First-principles data

compound  symmetry  system  functional  remark  result
loss of H from cyclo[CH2CHCHCHCHCH](a) to yield C6H6(a) + H(a) on Ru(0001)  -  -  harmonic transition-state theory on RPBE//rev-vdW-DF2  -  log10 of the forward rate constant in s⁻¹ (200 °C) 8.5; log10 of the forward rate constant in s⁻¹ (300 °C) 9.4; log10 of the forward rate constant in s⁻¹ (400 °C) 10.0; log10 of the backward rate constant in s⁻¹ (300 °C, per site at unit coverages) 3.6
amorphous In-Ga-Zn oxide (In:Ga:Zn = 2:1:3)  -  O atom (bonded to 1 Ga and 2 Zn at 1.90 to 1.92 Å), defect-free, quenched sample 2  HSE06 on r2SCAN geometries  such values missed their lab check; a learned potential made the glass  quadrupole coupling C_Q of ¹⁷O 4.76 MHz
amorphous InGaZnO4 generated with a cooling rate of 270 K/ps  -  In atom (bonded to 5 O; to 6 O without the defect; 2.26 Å from the defect) at an O vacancy (charge 0; the missing O was bonded to 2 In, 1 Ga and 1 Zn; nearest metals Ga at 1.6 Å, In at 1.9 Å, Zn at 2.0 Å, In at 2.3 Å and In at 3.6 Å)  r²SCAN  not checked against measurements; a learned potential made the glass; with the core hole its sign may differ  initial-state In 1s binding-energy shift (relative to its element's mean in the defect-free film) 0.40 eV; initial-state In 1s binding-energy shift (relative to the same atom without the defect) 0.31 eV
CCC* → C2* + C* on Al-terminated Al3Ti(110)  -  -  RPBE//rev-vdW-DF2  not checked against measurements  reaction energy (each species adsorbed separately) 1.68 eV
Al-Zr compound Al3Zr  Pm-3m  Al_i defect, Al-Al dumbbell on the Al site, approximately along ⟨001⟩  r²SCAN  -  relaxation volume (108-site supercell) 21.9 Å³
amorphous Si3N4 with surface densities of 4.3 NH2 and 4.3 NH per nm²  -  reaction AsH3 → AsH2* + H* (with the H going to the surface's N, opening one of the surface's Si-N bonds), A = 1.16 nm², P = 10 Pa  transition-state theory on HSE06-D3(BJ)//r2SCAN+rVV10  r2SCAN+rVV10 missed its lab check on sticking probabilities; its edge-sharing tetrahedra may be unusually reactive; one patch of a glass that a learned potential made; the slab has a lower form  Arrhenius activation energy of the reaction from the adsorbed state (250 °C) 1.11 eV; log10 of the rate constant of the reaction from the adsorbed state in s⁻¹ (250 °C) 1.6; log10 of the reverse rate constant in s⁻¹ (250 °C) 5.4; log10 of the forward rate per site in s⁻¹, ignoring the reverse reaction (250 °C) -5.1
surface reaction SiHF* → SiF* + H* on the Ni-terminated δ-Ni2Si(100) surface (axes b < a < c)  -  -  rev-vdW-DF2  not checked against measurements  reaction energy (each species adsorbed separately) 0.16 eV
Al(CH3)BrCl* → Al(CH3)Cl* + Br* step on the Al-terminated γ-TiAl(110) slab  -  -  rev-vdW-DF2  this method missed its lab check  activation barrier from the adsorbed reactant 0.12 eV; energy of the transition state relative to the gas-phase reactant -1.64 eV
hydrogenated silicon nitride glass (SiN:H, H atomic fraction 20%) represented by Si44N62H26  -  one triplet O2 molecule, bottleneck of one cell, ring atoms: 8 Si and 8 N, center to nearest atom of unperturbed glass: 1.37 Å, shortest contact: 1.90 Å for O–H  r2SCAN+rVV10  not checked against measurements; the glass is a bond-switching model; the search can miss sites where the gas takes an electron or reacts; for the intact gas, which may also react with the glass  barrier to permeation (highest point of the easiest path through the glass, relative to the free gas) 1.54 eV; barrier to diffusion (highest point of the easiest path through the glass, relative to the lowest site) 1.61 eV; zero-point correction to the barrier to permeation 0.06 eV
gas-phase electron–ZrI2 collision process yielding the ZrI⁺ fragment ion, a neutral I atom and 2 free electrons  -  -  ωB97M-V//ωB97X-D3(BJ)  not checked against measurements  thermochemical threshold energy at 0 K 10.25 eV
amorphous SiO2 with 4.1 OH per nm²  -  Hf atom (in Cl3Hf; bonded to 3 Cl, and to 2 O of the surface) of the adsorbed product of the step O-H* + HfCl4 → O-HfCl3* + HCl, coverage 0.69 per nm²  PBEsol ΔSCF on r2SCAN+rVV10 geometries  its lab check passed, but had no case like this; one small patch, and a learned potential made the glass; the surface is metastable, as it has a lower form; its calibration, in a metal, may not carry over; the product may have lower forms; less sure for a transition metal in a compound  core-level Hf 4f7/2 binding energy (from the vacuum level of the adsorbate-free surface, calibrated to one measured line) 22.79 eV
gas-phase dissociative electron attachment e⁻ + YCl2(OiPr) → YCl2 + OiPr⁻  -  -  r2SCAN-D4//ωB97X-D3(BJ)  not checked against measurements  thermochemical threshold energy at 0 K 3.27 eV
solid Co(C6H10)(C5H5) (C6H10 has SMILES C=C(C)C(=C)C)  -  molecular crystal, space group P21/c, 4 formula units per primitive cell  r2SCAN+rVV10//rev-vdW-DF2  the same calculation in rev-vdW-DF2 missed its lab check on differences between like compounds; melting and decomposition are ignored; a very soft mode may overstate the entropy and pressure  log10 of the vapor pressure in Pa (0 °C) -1.1; log10 of the vapor pressure in Pa (25 °C) 0.3; log10 of the vapor pressure in Pa (50 °C) 1.4; log10 of the vapor pressure in Pa (100 °C) 3.3; sublimation temperature at a vapor pressure of 1 Torr 340 K
zinc-blende SiGe  F-43m  interstitial B, an ordered alloy, net spin 0 μB at charge +1 and 1 μB at charge 0, in a metastable form at charge 0  HSE  one charge is never the lowest (negative U); such barriers missed their lab check, and real ones can be far lower  classical capture barrier from the configuration-coordinate curves (hole capture at charge 0) 0.75 eV
gallium nitride GaN  -  nearest-neighbor Fe_Ga–Si_Ga pair, charge +1, C1 symmetry, local vibrational mode: the 2nd highest of 7  r²SCAN  may lie within the host's longitudinal optical band  harmonic wavenumber 776 cm-1; harmonic wavenumber (³⁰Si in place of ²⁸Si at the defect's Si) 770 cm-1
gas-phase dissociative electron attachment e⁻ + ScH(NHMe)2 → Sc(NHMe)2⁻ + H  -  -  B2GP-PLYP-D3(BJ)//ωB97X-D3(BJ)  not checked against measurements  thermochemical threshold energy at 0 K 2.48 eV